crystal  symmetry  system  functional  remark  result
3C-GaP  -  substitutional Te impurity at the P site  DD-RSH-CAM  this method missed its lab check  highest stable defect charge state 1 e; lower end of the stable charge-state range 0.00 e
SiH4(ads) → SiH3(ads) + H(ads) on Rh(211) at a Cl precoverage of 5.6 nm⁻²  -  1.07 nm² cell  RPBE//rev-vdW-DF2  not checked against measurements; an adsorbed state may be short-lived; only a state on top of the layer, and a chemisorbed one may have been missed; it may split as it lands  reaction energy for separately adsorbed reactants and products -1.45 eV
rutile SnO2  P42/mnm  Os on Sn's site, in its lowest form at each charge  HSE06 hybrid DFT  the supercell may bias an open shell's anisotropy; not checked against measurements  lowest principal value of the force dipole tensor at defect charge q = +1, Fermi level at the top of the valence band (positive when it dilates the crystal) -8.4 eV; intermediate principal value of the elastic dipole tensor (positive = expansive) for charge state +1, Fermi level at the VBM -6.1 eV; largest eigenvalue of the defect force-dipole tensor at charge +1, with the Fermi level at the valence band edge (positive when the defect expands the lattice) -3.2 eV
TaN(001)/a-Al2O3/TaN(001) stack with 4.8 extra O atoms per nm²  -  O atom (bonded to 2 Al at 1.72 to 1.74 Å and 1 La at 2.36 Å; bonded to the added La; 2.8 Å into the amorphous Al2O3 from the electrode's outer plane) at La on Ta's site (0.8 Å outside the electrode's outer plane) in a stack  LAK ΔSCF on r2SCAN geometries  atoms' shifts narrowly missed their lab check; one small model of the interface; the stack has a lower, rebuilt form; includes a wider rearrangement of the stack; atoms move off their sites  O 1s binding energy shift with respect to the same atom without the defect -0.45 eV
tetragonal SrTiO3  I4/mcm  Mn on Ti's site, charge -1, spin 2, about C1 symmetry, nucleus: Ti with 6 O at 1.80 to 2.05 Å, 3.89 Å from the atom with the most spin  HSE06 hybrid DFT  hardly checked against measurements for such a metal; some of the distortion may be the host's own  smallest-magnitude principal value of the ⁴⁷Ti hyperfine tensor -0.64 MHz; principal titanium-47 hyperfine parameter of intermediate magnitude -0.68 MHz; ⁴⁷Ti hyperfine matrix eigenvalue with the largest absolute value -1.28 MHz; a_iso^core(⁴⁷Ti) 0.37 MHz
amorphous Al2O3 with a surface OH density of 7.2 nm⁻²  -  C atom (bonded to 3 H and Si; one of 3 alike) of intact adsorbed SiMe3(OMe), coverage 0.90 per nm²  r2SCAN ΔSCF on r2SCAN+rVV10 geometries  not checked against measurements; one small patch, and a learned potential made the glass; the surface is metastable, as it has a lower form  shift of the C 1s binding energy relative to C bonded to 3 H and Si in gaseous SiMe3(OMe) 0.05 eV
beryllium- and titanium-codoped wurtzite AlN, with 25% and 25% of cation sites occupied, respectively  -  stress-free, one quasi-random Al24Be12Ti12N48 cell  r2SCAN+rVV10  -  average internal cell parameter u, in units of c 0.3946
o-Hf0.5Zr0.5O2 layer with TiN(111) contacts on both sides and a surplus of 5.6 O atoms per nm²  -  O atom (bonded to 2 Hf at 2.03 to 2.16 Å and 1 Zr at 2.05 Å; 2.9 Å from the defect's centre; 4.2 Å into the orthorhombic Hf0.5Zr0.5O2 from the electrode's outer plane that the polarization points away from) at Al on Zr's site (3.1 Å into the orthorhombic Hf0.5Zr0.5O2 from the electrode's outer plane that the polarization points away from) in a stack  LAK ΔSCF on r2SCAN geometries  atoms' shifts narrowly missed their lab check; one small model of the interface; the oxide has a head-to-head domain wall; the oxide's binding energies are probably too high  O 1s XPS peak position in binding energy (EF = 0, calibrated to one measured peak) 531.20 eV
AlN  #186  ordered alloy with O substituting for 1 of 8 N atoms, wurtzite structure, neutral Al8N7O cell of symmetry Cm, in shear on (10-10) along [-12-10], other stresses relaxed  GGA-PBEsol  may be of another magnetic state; the cell distorts with no load, and only one orientation of that was followed  τ_true(γ = 1.4%) 1.50 GPa; τ_true(γ = 3.5%) 3.73 GPa; τ_true(γ = 7%) 7.22 GPa; τ_true(γ = 10.5%) 10.3 GPa; τ_true(γ = 14%) 12.6 GPa; τ_true(γ = 17.5%) 14.0 GPa
CH3C(CH2)CH3* → CH3C(CH2)CH2* + H* on the Al-terminated Ni2Al3(10-11) surface  -  -  optB88-vdW//rev-vdW-DF2  not checked against measurements  reaction energy for separately adsorbed reactants and products -0.17 eV
S in place of Ir at the IrAl(110) / TaN(0001) (WC-type, Ta-terminated) coincidence interface  -  one solute atom per 1.14 nm², matched at 9:16 surface cells, rotated by 5.9°, TaN strained by -0.4% and -4.2%  GGA-PBEsol  the same calculation in r2SCAN missed its lab check; an idealized interface, with no sites tried inside the TaN; the conductor would break within itself first  solute-induced change in the work of separation per solute atom in the Rice-Wang model, solute on the IrAl side after fracture (negative = embrittling) -1.27 eV
2H-MoS2 (P63/mmc) with a substitutional N_S density of 7.7×10²⁰ cm⁻³ (2.08% of the S sublattice)  -  bulk layered crystal, periodic array of neutral dopants, at the undoped r2SCAN+rVV10 lattice, no spin-orbit coupling  TASK on r2SCAN+rVV10 geometries  the same calculation in HSE06 missed its lab check; the mass is rough, as the band is strongly mixed  m*h,opt 0.931 m_0; unscreened plasma frequency 1.07 eV
gas-phase dissociation NbCl5(OMe2)⁺ → NbCl5⁺ + Me2O  -  -  ωB97M-V//ωB97X-D3(BJ)  not checked against measurements  energy of dissociation at 0 K 1.44 eV
TiN(001)/a-SiO2/TiN(001) stack with 1.7 extra O atoms per nm²  -  Ti atom (bonded to 4 N at 2.08 to 2.12 Å; 2.1 Å from the defect's centre; 2.1 Å into the electrode from the electrode's other outer plane) at an N vacancy (4.2 Å into the electrode from the electrode's outer plane) in a stack  r2SCAN meta-GGA  one small model of the interface  ground-state atoms-in-molecules (AIM) charge on Ti 1.31 e
product complex (PC) for the ligand exchange VCl4(g) + Al(C2H5)3(g) → V(C2H5)Cl3(g) + Al(C2H5)2Cl(g)  -  doublet  ωB97X-D3(BJ)  -  r_V–Cl (bond cleaved in the reaction) 2.47 Å; Mayer bond order (MBO) of the V–Cl bond cleaved during the reaction 0.56; r_Al–C (bond cleaved in the reaction) 4.74 Å; Mayer bond order (MBO) of the Al–C bond cleaved during the reaction 0.00; r(V–C) for the bond made in the reaction 1.99 Å; Mayer bond order of the new V–C bond made by the reaction 1.09
(111) CaF2  -  reaction Ca* + 2 F* + C2H6(g) → Ca vacancy + CaF(C2H5)(g) + HF(g) at a top Ca atom (originally bonded to 7 F), 1.52 nm² cell  HSE06-D3(BJ)//r2SCAN+rVV10  r2SCAN+rVV10 missed its lab check on which materials etch  overall reaction energy per atom removed 9.27 eV
wurtzite GaN  #186  Mn-Ge pair (Mn_Ga–Ge_Ga), in its lowest form at each charge  r2SCAN meta-GGA  not checked against measurements  lowest eigenvalue of the elastic dipole tensor in charge state 0 (positive for lattice expansion) 2.9 eV; intermediate principal elastic dipole component, charge 0 (sign convention: positive = expansive) 2.9 eV; maximum eigenvalue of the elastic dipole tensor Pij for q = 0 (positive = expansive) 4.1 eV
pristine Mo(110)  -  Al atom (bonded to 3 N, and to 3 Mo of the surface) of intact adsorbed Al(NMe2)3, coverage 0.89 per nm²  PBEsol ΔSCF on r2SCAN+rVV10 geometries  not checked against measurements  core-level Al 2p3/2 binding-energy shift (relative to Al bonded to 3 N in gaseous Al(NMe2)3, after adding the adsorbate-free surface's work function) -0.50 eV
amorphous SiO2 surface with 4.1 OH groups per square nanometer  -  reaction O-H* + O-Al(NMe2)2* → (O)2Al(NMe2)* + HNMe2 (later ligand exchange; following O-H* + Al(NMe2)3 → O-Al(NMe2)2* + HNMe2; the grafted Al is bonded to one O and one OH of the surface), 1.45 nm² cell  HSE06-D3(BJ)//r2SCAN+rVV10  not checked against measurements; may be largely strain; one patch of a glass that a learned potential made  reaction energy to the separated products 1.42 eV; ΔEr to the adsorbed state, before desorption -0.44 eV; energy required to desorb the gaseous product 1.86 eV
C49-TiSi2(021), Si termination, with O in a subsurface interstitial site  -  axes a < c < b, the most weakly bound atom of an adsorbed layer of 4.9 O atoms/nm² (4 per cell), with the others left on the surface, most stable site up to 2.37 Å deep  rev-vdW-DF2  the real surface would probably be partly covered by its own adatoms  maximum host-atom displacement induced by all O atoms in the cell 0.80 Å; lattice distortion energy of the host per cell, induced by all O atoms together 3.10 eV
interstitial H near the β-Ga2O3(-201)/a-SiO2 interface  -  5.2 Å into the β-Ga2O3 from interface 2, bonded to 1 O at charge +1, bonded to 2 Ga at charge -1  TASK  one site in one model; shallow levels aren't counted; its depth differs with its charge  stable charge state at EF = VBM of β-Ga2O3 1 e; stable charge state q for EF at conduction-band minimum of β-Ga2O3 -1 e
amorphous indium zinc oxide with an atomic In:Zn ratio of 2:1  -  In atom (bonded to 5 O at 2.08 to 2.26 Å), defect-free, quenched sample 4  r2SCAN meta-GGA  such values missed their lab check, which had only other elements; a learned potential made the glass  ¹¹⁵In NMR quadrupolar coupling parameter C_Q 163 MHz; electric field gradient asymmetry parameter 0.71
H-terminated Ge(111) (one H per surface Ge atom)  -  band of the Ge-H stretch of GeH bonded to three Ge (5 modes per cell) at the reacting site before the step Ge-H* + MoO2Cl2 → Ge-MoO2Cl* + HCl, 1.2 nm² cell  rev-vdW-DF2  -  mean bond distance of the stretching bonds 1.560 Å
tetragonal P4mm KNbO3(001) ferroelectric capacitor with V(001) electrodes under short-circuit boundary conditions  -  16 cation planes thick, ending in NbO2 below and KO above, bcc V strained to fit the film, abrupt single-domain model, polarized away from the top interface, reached by spontaneous reversal from the opposite polarity  r2SCAN+rVV10  the same calculation in HSE06 missed its lab check; the electrode is strained by up to 5.8%; sensitive to the k-mesh; carriers spilled into the film in r2SCAN+rVV10, so barriers and fields reflect a pinned band edge, not the interface  electron Schottky barrier height with polarization pointing away from the interface -0.38 eV; electron barrier Φe at the interface with positive bound polarization charge -0.23 eV; p-type Schottky barrier with polarisation pointing away from the interface 2.36 eV; Φp (P pointing toward the interface) 2.21 eV